formula  space group  system  theory  remark  result
gas-phase dissociative ionization e⁻ + TeHMe → TeH⁺ + CH3 + 2 e⁻  -  -  r2SCAN-D4//ωB97X-D3(BJ)  not checked against measurements  thermochemical reaction threshold ΔE(0 K) 11.08 eV
molybdenite (MoS2)  P63/mmc  N substitutional on S (N_S), 2H polytype, at the measured lattice, charge -1, atom: Mo with 1 N at 2.02 Å and 5 S at 2.41 to 2.42 Å, 2.0 Å from the defect  r2SCAN ΔSCF  such values missed their lab check, which had only other elements  Mo 3d core-level shift (CLS) referenced to the ideal bulk crystal -0.38 eV; initial-state contribution to the Mo 3d core-level shift relative to the perfect crystal -0.41 eV; ΔE_B(Mo 3d) due to final-state effects (vs. the pristine host) 0.03 eV
fragmentation pathway [GeH3I]⁺ → GeH3 + [I]⁺ (gas phase)  -  -  ωB97M-V//ωB97X-D3(BJ)  not checked against measurements  dissociation energy D_0 3.84 eV
ordered Hf0.5Zr0.5O2  P-1  Mg substitutional on Zr (Mg_Zr), atomically ordered alloy  DD-RSH-CAM  -  (+1/+2) CTL above the VBM 1.13 eV; (+1/+2) CTL below the CBM 5.39 eV; (0/+1) CTL above the VBM 1.67 eV; donor ionization energy (0/+1) 4.85 eV; (-2/0) CTL above the VBM 2.07 eV; (-2/0) CTL below the CBM 4.45 eV
reaction Ni(iPr-amd)2* → Ni(CH3CH(CH3)NC(CH3)NC(CH3)CH3)(iPr-amd)* + H* on Al/Ni-terminated NiAl(110) precovered with 0.6 iPr-amd per nm²  -  1.64 nm² cell, iPr-amd: N,N'-diisopropylacetamidinate  harmonic transition-state theory on optB88-vdW//rev-vdW-DF2  the same calculation in rev-vdW-DF2 missed its lab check on clean surfaces' barriers; may be too fast, as any rise to the separated fragments isn't counted  base-10 logarithm of the forward reaction rate constant in s⁻¹ at 200 °C 1.5; base-10 logarithm of the forward reaction rate constant in s⁻¹ at 300 °C 3.4; base-10 logarithm of the forward reaction rate constant in s⁻¹ at 400 °C 4.8; log10 of the reactive sticking coefficient at 300 °C, neglecting site blocking by the layer -2.6
gas-phase protolysis Cu(acac)2 + HCl → Cu(acac)Cl + Hacac  -  Hacac: acetylacetone (enol), acac: acetylacetonate  r2SCAN-D4//ωB97X-D3(BJ)  the same calculation in ωB97M-V missed its lab check on transition metals' reaction enthalpies  reaction enthalpy ΔH_r (298 K) 14.2 kJ mol⁻¹
alpha-SnO  P4/nmm  Ti interstitial (Ti_i), chemical potentials referenced to the elemental phases  DFT-HSE06  an unsure finite-size correction; a lower state may be missing; a hybrid suits this metal reservoir poorly; not checked against measurements  formation energy (E_F = E_g/2) 0.21 eV; stable charge state q at midgap E_F 2 e; formation energy (charge +2, Fermi level at VBM) -0.14 eV; formation energy (charge +1, Fermi level at VBM) 0.07 eV
otherwise clean Si(001)-2x1, the first atom's dimer partner being one Ga atom  -  reaction Cl* + H* → HCl(g) (recombinative desorption) at neighbouring atoms of two dimers in one row (Si-Cl and Si-H), surface supercell of 2.36 nm²  transition-state theory on HSE06-D3(BJ)//r2SCAN+rVV10  r2SCAN+rVV10 missed its lab check on barriers; the products lie above the transition state  log₁₀ of the first-order rate constant for barrier crossing at 400 °C, in s⁻¹ -6.3; log₁₀ of the first-order rate constant for barrier crossing at 600 °C, in s⁻¹ -1.8; log₁₀ of the first-order rate constant for barrier crossing at 800 °C, in s⁻¹ 1.1; log₁₀ of the first-order rate constant for barrier crossing at 1000 °C, in s⁻¹ 3.1
the gas-phase reaction SiH3OCH(CH2N(CH3)2)(CH3) → SiH3OC(CH2)(CH3) + HN(CH3)2  -  -  ωB97M-V//PBE0-D3(BJ)  not checked against measurements  heat of reaction, ΔH, at 298 K 69.8 kJ mol⁻¹
amorphous MoO3 with 4.1 OH/nm² (model of the native oxide on Mo)  -  reaction O-H* + MoCl5 → O-MoCl4* + HCl at a full inhibitor layer of aniline (bound by aniline + OH* → C6H6N* + H2O; 2.7 per nm²), 1.46 nm² supercell, gas pressure 10 Pa  transition-state theory on optB88-vdW//r2SCAN+rVV10  not checked against measurements; a higher saddle may lie on the way; a structure isn't fully relaxed; from a constrained structure, not a true saddle; one patch of a glass that a learned potential made; with estimated vibrations  Arrhenius activation energy at 400 °C, relative to the adsorbed state 0.66 eV; log10 of the rate constant from the adsorbed state in s⁻¹ at 400 °C 8.3; log10 of the backward rate constant (s⁻¹) at 400 °C 9.0; decadic logarithm of the reaction probability per incident molecule at 400 °C -0.4
the gas-phase protolysis MoO2Br2 + HCl → MoO2BrCl + HBr  -  -  transition-state theory with Eckart tunneling on CCSD(T)//ωB97X-D3(BJ)  the same calculation in ωB97M-V missed its lab check on rates; its basis overbinds saddles with such heavy atoms, so the barrier is probably too low  log₁₀ of the rate coefficient in cm³ molecule⁻¹ s⁻¹ at 100 °C in the high-pressure limit -21.4; log₁₀ of the rate coefficient in cm³ molecule⁻¹ s⁻¹ at 200 °C in the high-pressure limit -19.7; log₁₀ of the rate coefficient in cm³ molecule⁻¹ s⁻¹ at 300 °C in the high-pressure limit -18.5; log₁₀ of the rate coefficient in cm³ molecule⁻¹ s⁻¹ at 400 °C in the high-pressure limit -17.7
H-covered GaN(0001)-2×2 with N adatoms  -  reaction H(g) + H* → H2(g) (abstraction by a radical) at a surface N adatom, 1.05 nm² cell  transition-state theory on RPBE//r2SCAN+rVV10  r2SCAN+rVV10 missed its lab check on barriers  log10(rate/s⁻¹) per free site from the gas at 1 Torr, 700 °C 4.4; log10(rate/s⁻¹) per free site from the gas at 1 Torr, 900 °C 4.7; log10(rate/s⁻¹) per free site from the gas at 1 Torr, 1100 °C 4.9
otherwise H-passivated Si(001)-2×1 surface  -  reaction SiH3CH3(g) → SiH2CH3* + H* (dissociative adsorption) at neighbouring atoms of two dimers in one row (bare Si and bare Si), surface supercell of 2.36 nm²  transition-state theory on rev-vdW-DF2//r2SCAN+rVV10  r2SCAN+rVV10 missed its lab check on barriers  lg(k/s⁻¹), adsorbed state → TS, at 800 °C 11.9; lg(k/s⁻¹), adsorbed state → TS, at 1000 °C 12.0
GaMe3 adsorbed on fluorinated monoclinic HfO2(-111), with 18.3 F per nm²  -  not dissociated, surface concentration 0.76E14 cm-2  RPA+rSE@PBEsol//r2SCAN+rVV10  not checked against measurements; the surface is metastable, as it has a lower form  E_slab+ads − E_slab − E_ads,free -0.57 eV
C  Fd-3m  Be on C's site, net spin 1 μB at charge -1 and 0 μB at charge -2  DD-r2SCAN + one-dimensional multiphonon theory with HSE06 coupling  from an extrapolated curve; other routes probably dominate; such values missed their lab check badly, and real capture can be far faster  hole capture cross-section σ_p at 300 K via direct multiphonon emission, defect charge q = -2 before capture 2.1e-21 cm²
gas-phase silylation reaction Ti(CH3)Cl3 + Si2H6 → Ti(SiH3)Cl3 + SiH3CH3  -  -  transition-state theory with Eckart tunneling on r2SCAN-D4//ωB97X-D3(BJ)  not checked against measurements; a lower saddle may exist  log₁₀ of the rate coefficient in cm³ molecule⁻¹ s⁻¹ at 100 °C in the high-pressure limit -35.1; log₁₀ of the rate coefficient in cm³ molecule⁻¹ s⁻¹ at 200 °C in the high-pressure limit -31.0; log₁₀ of the rate coefficient in cm³ molecule⁻¹ s⁻¹ at 300 °C in the high-pressure limit -28.2; log₁₀ of the rate coefficient in cm³ molecule⁻¹ s⁻¹ at 400 °C in the high-pressure limit -26.3
removal of one chlorine atom from an isolated BClBr2 molecule to leave BBr2  -  -  PBE0-D3(BJ)//ωB97X-D3(BJ)  not checked against measurements  bond dissociation energy at 0 K 4.97 eV
a-WO3 surface (4.1 OH nm⁻²) representing the native oxide of tungsten  -  reaction MoCp2H2 → MoH(C5H5)2* + H* (MoCp2H2 = bis(cyclopentadienyl)dihydridomolybdenum), supercell area of 1.46 nm²  optB88-vdW//r2SCAN+rVV10  r2SCAN+rVV10 missed its lab check on barriers; a higher saddle may lie on the way; an unconfirmed saddle; one patch of a glass that a learned potential made  transition-state energy relative to the adsorbed state 1.33 eV; transition-state energy relative to the separated reactants -0.15 eV
Sc-doped polar orthorhombic ZrO2 (Pca2₁) with Sc on 6.25% of cation sites and charge-compensating vacancies on 1.56% of O sites  -  mechanically free, single Zr30Sc2O63 SQS, monodomain, long axis as 1, polarization as 3, sign of P taken from the fluorite reference  DFT-r2SCAN  not checked against measurements  e33 -1.25 C/m²; e31 -1.63 C/m²; e32 -1.72 C/m²; e15 -0.25 C/m²; e24 0.71 C/m²
N_O in amorphous In-Zn oxide (In:Zn = 5:1)  -  averaged over sites, E_F = CBM, ½N2 and ½O2 references  DD-PBE0  a learned potential made the glass; not checked against measurements, and a related check on crystals missed; a single hole may be bound too weakly  formation energy in charge state 0 4.69 eV
single-layer SnS sheet with the SnS-type lattice  -  in a form with the polar displacement along the diagonal, on its own relaxed lattice  DFT-PBEsol  not checked against measurements  energy difference ΔE relative to the polar phase 0.65 meV per 4-atom cell
gaseous SiMe3(NSi2H6)  -  NSi2H6: disilylamido  PBE0-D3(BJ)  -  electric dipole moment 1.20 D; HOMO eigenvalue -7.31 eV; computed ε_LUMO − ε_HOMO 6.99 eV; zero-point vibrational energy 441.6 kJ mol⁻¹; standard molar entropy S°_m(298 K) 463 J/(mol K); strongest infrared absorption peak, harmonic wavenumber 944 cm^-1
Sc-doped polar orthorhombic ZrO2 (Pca2₁) with Sc on 6.25% of cation sites and charge-compensating vacancies on 1.56% of O sites  -  (111) layer biaxially strained by -2%, one Zr30Sc2O63 quasirandom cell, no configurational averaging  r2SCAN+rVV10  -  ECN(Sc) 6.3; mean Sc bond length 2.126 Å; ECN(Zr) 6.7; mean Zr bond length 2.129 Å; ECN(O) 3.4; mean O bond length 2.128 Å
methylated amorphous SiO2 as a model for SiOCH, with 2.8 Si–CH3 nm⁻² and 1.4 OH nm⁻²  -  reaction O-H* + SiMe2(C2H4CF3)(NMe2) → O-SiMe2(C2H4CF3)* + HNMe2 (SiMe2(C2H4CF3)(NMe2) = (dimethylamino)dimethyl(3,3,3-trifluoropropyl)silane), supercell area of 1.45 nm²  HSE06-D3(BJ)//r2SCAN+rVV10  r2SCAN+rVV10 missed its lab check on barriers; one patch of a glass that a learned potential made; the slab may have a lower form  transition-state energy relative to the adsorbed state 0.56 eV; transition-state energy relative to the separated reactants -0.39 eV